Calculations on La2Li2HfZrPt4 in C222 with DFT-PBEsol yield a volume per atom of 20.4 Å3/atom. Calculations on Na2CdSnSSe3 in Cm with DFT-PBEsol yield a volume per atom of 29.2 Å3/atom. Calculations on orthorhombic TiNbCo<sub>5</sub>Al in Pmm2 with DFT-HSE06 yield a volume per atom of 11.8 Å3/atom. Calculations on trigonal Ge<sub>4</sub>Si<sub>7</sub>C in P3m1 with r²SCAN+SOC yield a volume per atom of 19.3 Å3/atom. Calculations on monoclinic C<sub>6</sub>H<sub>4</sub>O<sub>4</sub> in P2<sub>1</sub>/c with r²SCAN+D3(BJ) yield a volume per atom of 9.7 Å3/atom. Calculations on orthorhombic Sr<sub>2</sub>LiAuIn<sub>4</sub> in Amm2 with MACE-MPA-0 (machine-learned potential) yield a volume per atom of 26.5 Å3/atom. Calculations on tetragonal Hf<sub>2</sub>Co<sub>2</sub>Ag in P4/mbm with DFT-HSE06 yield a volume per atom of 15.9 Å3/atom. With SevenNet-l3i5 (machine-learned potential), we obtain for monoclinic ordered Ba<sub>0.25</sub>Sr<sub>0.75</sub>AuPb in C2/m a volume per atom of 30.9 Å3/atom.